Computed values

Compound; Space group; System; Functional; Result
α-AgVO3; C2/c; -; G0W0 with spin-orbit coupling; computed bandgap energy 3.26 eV
Al₂DyLaO₆ (001); Pmn2₁, orthorhombic; -; r2SCAN; surface energy γ 1.72 J/m^2
Mg₈O₁₁Zn₃; R3̄m, rhombohedral; -; HSE06; heat of formation -2.42 eV atom⁻¹
Cs2Ca2BiSb; P21/m; -; r2SCAN+rVV10; computed bandgap energy 1.79 eV
VO2(B); C2/m; (001) surface; r2SCAN; surface energy γ 0.58 J/m^2
Ir2In2Sn; Pcca; (102) surface; r2SCAN; surface energy γ 1.25 J/m^2
BSe; P6₃/mmc, hexagonal; -; HSE06; net magnetic moment μ 0.00 Bohr magnetons per atom
Zr5O6S4; I4/mmm; -; G₀W₀@r2SCAN; computed direct–fundamental quasiparticle gap difference (G₀W₀, electron–hole interaction neglected) 0.00 eV
Al₃MgN₅Sn; I4̄, tetragonal; -; r2SCAN; heat of formation -1.09 eV atom⁻¹
Au₆Ba₂Cu₃₂La₁₈Rb; R3̄m, rhombohedral; -; r2SCAN; mean atomic volume 23.2 Å³/atom
CoB; Pnma; (211) surface, no spin; r2SCAN; work function 5.09 eV
InGaTe2; Cm; -; r2SCAN; mean atomic volume 34.8 Å³/atom
Ge₇HfSe₂₄Si₄ (110); P1, triclinic; -; r2SCAN+rVV10; surface energy γ 0.58 J/m^2
Mn₃SbSn; C2/m, monoclinic; -; r2SCAN; mean atomic volume 19.2 Å³/atom
Lu2NiSb2; I-42d; -; r2SCAN+rVV10; heat of formation -1.04 eV atom⁻¹
Cl₆Mg₂Ru; C2/m, monoclinic; -; r2SCANh; computed bandgap energy 3.25 eV